Calculated properties

pristine (101̄0) facet of AlN, reaction N2H4(g) → NH2* + NH2* (dissociative adsorption; NH2 goes to the Al atom and NH2 to the N atom) at two top atoms that face each other across a trough (bare Al and bare N), calculated in a cell of 1.23 square nanometers by HSE06-D3(BJ)//r2SCAN+rVV10 (remark: its k-points omit Γ, so the gap may be too wide) → calculated gap of the thin slab with its surface states (before the step) 4.16 eV, highest occupied level of the slab (before the step, relative to vacuum) -6.33 eV, lowest unoccupied level of the slab (before the step, relative to vacuum) -2.16 eV, calculated gap of the thin slab with its surface states (at the transition state) 3.19 eV, calculated gap of the thin slab with its surface states (with the products adsorbed) 2.95 eV